Calculated properties

We ran ωB97M-V/SMD//B3LYP-D4 with no outer waters and a literature proton hydration energy on the ionization equilibrium [Ce(HO2)2(H2O)5]⁺ ⇌ H⁺ + [Ce(HO2)2(OH)(H2O)4] in aqueous media (ligand, in any protonation state: peroxide) (remark: this method missed its lab check; the method's mean absolute error on like measurements is 4.1 log units) and found that its pKa value at 25 °C is 13.6 and its ΔG°_rxn(25 °C) is 77.7 kJ mol⁻¹. We ran r2SCAN-D4/SMD//B3LYP-D4 with no outer waters and a literature proton hydration energy on the aqueous equilibrium [Pt(H2O)4]²⁺ ⇌ [Pt(OH)(H2O)3]⁺ + H⁺ (remark: the same calculation in ωB97M-V/SMD missed its lab check; the method's mean absolute error on like measurements is 4.0 log units) and found that its pKa value at 25 °C is -3.0. When the acid dissociation [Ru(NO3)(H2O)5]²⁺ ⇌ [Ru(NO3)(OH)(H2O)4]⁺ + H⁺ in water (ligand, in any protonation state: nitrate) is calculated with ωB97M-V/SMD//B3LYP-D4 with no outer waters and a literature proton hydration energy (remark: this method missed its lab check; the method's mean absolute error on like measurements is 4.1 log units; a structure keeps a stray imaginary mode), the pKa value at 25 °C is -4.6 and the ΔG°_rxn(25 °C) is -26.1 kJ mol⁻¹. When the ionization equilibrium [SrF(H2O)7]⁺ ⇌ H⁺ + [SrF(OH)(H2O)6] in aqueous media is calculated with ωB97M-V/C-PCM//B3LYP-D4 with no outer waters and a literature proton hydration energy (remark: the same calculation in ωB97M-V/SMD missed its lab check), the pKa value at 25 °C is 17.1.